Simulation summary

Q: What does HSE06-D3(BJ)//r2SCAN+rVV10 give for the etch step COF2(g) → COF (on 1 P) + F (on 1 In) (COF2 breaking its C-F bond) on clean InP(110) slab (simulation cell with a 1.47 nm² cross-section parallel to the surface) (remark: not checked against measurements; the adsorbed state is a chemically bound adduct; the path starts from an adduct)?
A: The adsorption energy E_ads prior to reaction, with negative values for exothermic adsorption is -0.51 eV.

Q: What does rev-vdW-DF2//r2SCAN+rVV10 give for the reaction GeH3Cl(g) → GeH3* + Cl* (dissociative adsorption) at the two atoms of one dimer (bare Ge and bare Ge) on H-terminated Ge(001)-(2×1) except at the reaction site (cell cross-section 2.56 nm² parallel to the surface) (remark: not checked against measurements)?
A: The E_ads of the unreacted molecule (negative = bound) is -0.57 eV and the reaction energy relative to the separated reactants is -1.68 eV.

Q: What does rev-vdW-DF2//r2SCAN+rVV10 give for the reaction O-Zr(NEtMe)(OH)2* + H2O → O-Zr(OH)3* + HNEtMe (co-reactant's ligand exchange; following O-H* + Zr(NEtMe)4 → O-Zr(NEtMe)3* + HNEtMe and then O-Zr(NEtMe)3* + H2O → O-Zr(NEtMe)2(OH)* + HNEtMe and then O-Zr(NEtMe)2(OH)* + H2O → O-Zr(NEtMe)(OH)2* + HNEtMe; the grafted Zr is bonded to one O and one OH of the surface) on SiO2(101) (α-cristobalite, 4.9 single silanols/nm²) (calculated in a cell of 1.63 square nanometers) (remark: not checked against measurements)?
A: The binding energy of the reactant to the surface (negative if bound) is -0.63 eV, the energy of the separated products relative to the separated reactants is -0.52 eV, the ΔE (separated reactants → adsorbed products, before desorption) is -1.51 eV and the energy cost of releasing the product molecule from the surface into the gas phase is 0.99 eV.

Task: estimate the RPBE//r2SCAN+rVV10 result for the reaction PH3(g) → PH2* + H* (dissociative adsorption) at two top atoms that face each other across a trough (bare Si and bare Si) on H/Si(110) surface, H-covered everywhere but the reaction site (cell cross-section 1.25 nm² parallel to the surface) (remark: not checked against measurements).
Answer: E_ads of the unreacted molecule (negative = bound) -0.50 eV and reaction energy relative to the separated reactants -1.97 eV

Q: What does r2SCAN+rVV10 give for the etch step SF6(g) → 2 F (each on 2 Sr) + SF4 (on 1 Sr), where the SF4 is held only through its F, with no bond from its S to the surface (SF6 breaking its S-F bond) on clean tetragonal SrTiO3(001) with SrO as the outermost layer (simulation cell with a 1.21 nm² cross-section parallel to the surface) (remark: not checked against measurements)?
A: The adsorption energy E_ads prior to reaction, with negative values for exothermic adsorption is -0.27 eV and the reaction energy from the separated reactants to the product is -0.73 eV.

Task: estimate the RPBE//r2SCAN+rVV10 result for the reaction N2H4(g) → N2H3* + H* (dissociative adsorption; N2H3 goes to the Al adatom and H to the N rest atom) at an adatom and the nearest rest atom (bare Al and bare N) on clean AlN(000-1) surface with aluminum adatoms in a (2×2) arrangement (cell cross-section 1.00 nm² parallel to the surface) (remark: not checked against measurements).
Answer: E_ads of the unreacted molecule (negative = bound) -1.54 eV and reaction energy relative to the separated reactants -2.60 eV

Q: What does r2SCAN+rVV10 give for the reaction SiH4(g) → SiH3* + H* (dissociative adsorption; SiH3 goes to the Sb atom and H to the In atom) at two bonded surface atoms (bare In and bare Sb) on InSb(110) surface without adsorbates (cell cross-section 1.80 nm² parallel to the surface) (remark: not checked against measurements)?
A: The E_ads of the unreacted molecule (negative = bound) is -0.30 eV, the reaction energy relative to the separated reactants is 0.68 eV and the energy of reaction from isolated reactants to product, at the best site identified is -0.19 eV.

Q: What does r2SCAN+rVV10 give for the reaction O-H* + BCl3 → O-BCl2* + HCl (first ligand exchange) on chlorinated α-Al2O3(0001) bearing 5.1 nm⁻² terminal Cl and 5.1 nm⁻² bridging OH (calculated in a cell of 1.37 square nanometers) (remark: not checked against measurements)?
A: The binding energy of the reactant to the surface (negative if bound) is -0.22 eV and the reaction energy from separated reactants to separated products at the most favorable site found is 0.94 eV.

Task: estimate the RPBE//r2SCAN+rVV10 result for the reaction H2O → OH* + H* (dissociative adsorption) on unpassivated GaAs(110) surface (cell cross-section 1.35 nm² parallel to the surface) (remark: not checked against measurements).
Answer: E_ads of the unreacted molecule (negative = bound) -0.42 eV, reaction energy relative to the separated reactants 0.47 eV and energy of reaction from isolated reactants to product, at the best site identified 0.00 eV

Task: estimate the HSE06-D3(BJ)//r2SCAN+rVV10 with a ωB97M-V cluster correction result for the etch step (*N)2SiF2 + HCl(g) → (*N)SiClF2 + *NH (HCl breaking the Si-N back bond; once the site has reacted with 1 HF; the site also has a dative bond to *NH2) on β-Si3N4(0001) with a mixed termination of 6.0 NH and 6.0 F per nm² (computational cell spanning 1.50 nm² in the surface plane) (remark: not checked against measurements).
Answer: adsorption energy ΔE_ads of the unreacted species (more negative = more strongly bound) -0.33 eV

Task: estimate the RPBE//r2SCAN+rVV10 result for the reaction O-H* + HfCl4 → O-HfCl3* + HCl (first ligand exchange) on hydroxylated monoclinic HfO2(-111) surface with terminal and bridging OH densities of 2.3 and 2.3 nm⁻², respectively (cell cross-section 1.31 nm² parallel to the surface) (remark: not checked against measurements; other bonds change too).
Answer: E_ads of the unreacted molecule (negative = bound) -0.46 eV

Task: estimate the r2SCAN+rVV10 result for the etch step (*C)3Si• + IF5(g) → (*C)3SiF + IF4(g) (the dangling bond taking F from IF5) on 4H-SiC(0001), with one H on each top Si atom (0.98 nm² cell) (remark: not checked against measurements; on the hexagonally stacked one of this polytype's two terraces).
Answer: adsorption energy ΔE_ads of the unreacted species (more negative = more strongly bound) -0.21 eV, energy of the separated products relative to the separated reactants -2.52 eV, energy of the adsorbed products relative to the separated reactants -2.85 eV and energy required to desorb the volatile reaction product 0.32 eV